Simulation summary

crystal & symmetry & system & functional & remark & result \\
\hline
orthorhombic-I ZrO2 & - & - & HSE06+D3 & with a line 76% as strong at 561 cm⁻¹ & dominant Raman peak frequency from the HSE06 hybrid functional 354 cm^-1 \\
orthorhombic CaScO(BO3) & No. 62 & - & DD-r²SCANH & - & Eg^dir − Eg (DD-r2SCANH) 0.00 eV \\
monoclinic Co3Pd4 & No. 12 & gap: HSE06, wavelength: 365, period: 100, width: 30, height: 150 & Meep, on PBEsol & - & wire grid polarizer contrast ratio at 365 nm 26.3 dB; transmission of the wire grid at 365 nm 70 % \\
monoclinic Ra4Ag2O7 & No. 14 & - & Boltzmann equation in r²SCAN+U & - & coherence fraction κC/κL at 300 K (r2SCAN+U, BTE) 13.12 %; ratio of κph along the most conductive direction to that along the least conductive (300 K, Boltzmann equation, r²SCAN+U) 1.13; lowest directional κL at 300 K (r2SCAN+U, phonon BTE) 1.81 W m⁻¹ K⁻¹; average frequency-normalised phonon broadening at 300 K at the r2SCAN+U level 5.3 %; r2SCAN+U direction-averaged lattice thermal conductivity κL at 300 K 1.89 W m⁻¹ K⁻¹ \\
tetragonal AgCd2AlTe4 & No. 82 & temperature: 300 & r²SCAN & - & lattice thermal conductivity along the most conductive direction at 300 K (BTE, r2SCAN) 2.29 W m⁻¹ K⁻¹; r2SCAN-BTE orientationally averaged lattice thermal conductivity at 300 K in the isotopically pure limit 2.21 W m⁻¹ K⁻¹; r2SCAN BTE 4ph share of heat-carrying phonon scattering at T = 300 K 23.4 %; phonon mean free path at 50% cumulative lattice thermal conductivity at 300 K (BTE, r2SCAN) 119.9 nm; r2SCAN phonon thermal conductivity in the a direction at 300 K from Boltzmann transport theory 2.29 W m⁻¹ K⁻¹; b-axis κl at T = 300 K obtained by solving the BTE with the r²SCAN functional 2.29 W m⁻¹ K⁻¹ \\
Ag2CdSiSeS3 & Pc & - & r²SCAN+rVV10 with the gap of HSE06, with independent particles & - & n_max at 1550 nm 2.46 \\
orthorhombic Sr7ZrN6 & No. 60 & - & HSE06 & - & calculated energy band gap 1.95 eV \\
orthorhombic HfNbB4 & No. 71 & - & r²SCAN & - & mass per unit volume 9.12 g/cm^3; signed distance to the hull of all other phases (positive above) -2 meV/atom; cohesive energy (E_coh) 7.17 eV/atom; Fermi-level density of states 0.24 per eV per atom \\
rhombohedral Ca3Ge9B36C & No. 160 & - & r²SCAN, for one domain at 0 K & - & magnitude of the longitudinal piezoelectric coefficient d33 along c 0.0 pC/N \\
monoclinic InAlTe3 & No. 9 & - & HSEsol & - & volume 33.3 A^3/atom \\
cubic SrPo & No. 225 & - & r²SCAN+rVV10 & - & E_f -1.76 eV/atom \\
orthorhombic Y2Pd3Sn5 & No. 36 & - & r²SCAN & - & E_f -0.69 eV/atom \\
tetragonal Zn2PBr & No. 122 & - & r²SCAN's bands fitted to HSE06's (with spin-orbit coupling) & - & HSE06+SOC band gap of the bands used 2.72 eV \\
LiNiSn2 & Fm-3m & - & r²SCAN & - & E_f -0.08 eV/atom \\
tetragonal RuCu2Zn5 & No. 139 & - & r²SCAN & - & E_f -0.14 eV/atom \\
(001) monoclinic PbDy2Te4 surface & No. 10 & - & r²SCAN & 4f levels left out & ionization potential (IP) 4.55 eV \\
Cu2MgSiSe2S2 & C2 & bands: hse06, direction: fastest, kelvin: 300, field: 100, length: 50, height: 0.225 & ensemble Monte Carlo (on r²SCAN's valleys corrected by HSE06, with an input set by hand) & with an input chosen by hand & maximum electron drift velocity 1.15 10⁷ cm/s; field E at which electron vd reaches 90% of v_max 23 kV/cm; field Ep at the maximum of the electron velocity-field characteristic 34 kV/cm; percentage fall in electron velocity from its maximum on doubling the field 27 %; electron drift velocity at 100 kV/cm 0.66 10⁷ cm/s; mean electron energy ⟨E⟩ (F = 100 kV/cm) 0.240 eV \\
orthorhombic ThGe2 & No. 65 & - & r²SCAN & - & volume 23.5 A^3/atom \\
orthorhombic Sr2Au3Zn2 & No. 63 & - & r²SCAN & - & modulus of rigidity (G) 20 GPa; Young's modulus of elasticity 54 GPa \\
rutile CrO2 & P42/mnm & - & Boltzmann equation in r²SCAN+U & - & coherence fraction κC/κL at 300 K (r2SCAN+U, BTE) 0.46 %; mean relative phonon linewidth at 300 K (BTE, r2SCAN+U) 0.75 % \\
monoclinic Ca2Ni3O8 & No. 12 & - & r²SCAN & - & high-frequency dielectric constant 7.14; lowest zone-center optical phonon frequency 200 cm^-1; maximum zone-center phonon frequency with LO-TO splitting 716 cm^-1 \\
(015) orthorhombic ZrNb3 surface & No. 71 & - & r²SCAN & - & γ_surf 2.03 J/m² \\
triclinic Cu3ZnV4O14 & No. 1 & - & r²SCAN+U & - & compression modulus 72 GPa \\
CaV2O6 & C2/m & - & r²SCAN+rVV10 & - & volume 13.4 A^3/atom \\